Computed values

Calculations on TbZn12 (I4/mmm) with DFT (r2SCAN) yield a Tb 5d orbital occupancy per atom of 3.3, a mean energy of the filled terbium 5d states measured from the Fermi level of -2.22 eV, a Zn 3d orbital occupancy per atom of 10 and a mean energy of the filled zinc 3d states measured from the Fermi level of -7.83 eV.
Calculations on MnBrCl (C2/m) with r2SCAN+U+rVV10 yield a Mn 3d orbital occupancy per atom of 5.2, a VBM-referenced center of mass of the occupied Mn 3d partial DOS of -3.07 eV, a Br 4p orbital occupancy per atom of 5.6, a VBM-referenced center of mass of the occupied Br 4p partial DOS of -2.09 eV, a Cl 3p orbital occupancy per atom of 5.6 and a VBM-referenced center of mass of the occupied Cl 3p partial DOS of -2.82 eV.